Q: What does DFT (r2SCAN) give for Si: silicon with 2 C and 1 O added, and 1 Si removed, structure c982c6?
A: The energy from the start is -0.80 eV.